| crystal | space group | system | method | result |
|---|---|---|---|---|
| tantalum nitride | P6_3mc | - | r2SCAN+SOC | density of states within about 0.2 eV of the Fermi level 0.182 states/eV per atom; mean Fermi velocity 2.838 10⁵ m/s |
| Al2 C3 Zr5 | R-3m | +1.5% [11-20] uniaxial strain | optB88-vdW | density of states within about 0.2 eV of the Fermi level 0.300 states/eV per atom |